Simulation summary

Crystal & Symmetry & Theory & Result \\
\hline
Ni$_9$O$_{10}$ & #12 & r²SCAN+U & density ρ 6.39 g/cm3; decomposition energy (negative if stable) 52 meV per atom; total density of states (TDOS) at E$_F$ 0.23 per eV per atom \\
K$_2$Mg$_2$TeO$_6$ & #193 & r²SCAN+rVV10 & enthalpy of formation -2.1 eV atom⁻¹ \\